Formula & Space group & Functional & Remark & Magnetization M [μB per atom] \\
\hline
Li3W2O7 & Cmc2_1 & r²SCAN+rVV10 & the magnetic order is undecided & 0.0 \\
hexagonal perovskite BaLa4Ti4O15 & - & DFT (r2SCAN) & - & 0.0 \\
YZr2N3 & P-3m1 & DFT (PBEsol) & - & 0.0 \\
BaZnSb2 & I4/mmm & r²SCAN+rVV10 & - & 0.0 \\
CuNi8F24 & P1 & DFT (r2SCAN) & the magnetic order is undecided & 0.2 \\
Ti3Nb4WC8 & I4/mmm & DFT (r2SCAN) & - & 0.0 \\
NaMgScTeSe2 & Imm2 & DFT (r2SCAN) & - & 0.0 \\
ScMnFeAl & F-43m & DFT (r2SCAN) & - & 0.8 \\
SrC3Cl & P2_1/m & DFT (r2SCAN) & - & 0.0 \\
HgAl2Te4 & I-4 & r²SCAN+rVV10 & - & 0.0 \\
MoB2S4 & P-6m2 & r²SCAN+rVV10 & - & 0.0 \\
MgRh2TiO6 & R3 & r²SCAN+U & - & 0.0 \\
Ti4NbTe4 & I4/m & vdW-DF-cx & - & 0.0 \\
TiW6Re3 & P4/mmm & DFT (r2SCAN) & - & 0.0 \\
Pt2MoO4 & C2/c & DFT (r2SCAN) & - & 0.0 \\
Hf3CoRh2Bi3 & I-4m2 & DFT (r2SCAN) & - & 0.0 \\
AgRh2Ir3Sb4Te2Se6 & P3 & r²SCAN+rVV10 & - & 0.0 \\
Y2GeTe7 & Cmm2 & vdW-DF-cx & - & 0.0 \\
Hf2TiN3 & I4/mmm & DFT (r2SCAN) & - & 0.0 \\
CdIn2SnO6 & R3 & hybrid DFT (HSE06) & - & 0.0 \\
Ba2Sr4PbFe4O10Br6 & P-4m2 & r²SCAN+U & - & 0.0 \\
PaMgCAs & P4/nmm & DFT (r2SCAN) & - & 0.0 \\
Mg2GeTa2O9 & R3c & hybrid DFT (HSE06) & - & 0.0 \\
BaWO3F2 & P2_1/c & DFT (r2SCAN) & - & 0.0 \\